- TaFeSi in Pnma, (100) face, 12.2 Å thin film: LDA (remark: doubtful: the result may owe much to the strain of another method's geometry) workfunction 4.85 eV
- monoclinic LaTaO4 in P21/c: r2SCAN+rVV10 formation energy from the elements -3.57 eV/atom
- Rb2GeClBr3 in Immm: optB88-vdW incompressibility 22 GPa
- Pd5Se4 in P2_1/c, I on the Se site (site 1 of 2), substitution level 1/16: r2SCAN mean density of states in a window of roughly ±0.4 eV centred on E_F 0.444 states/eV per atom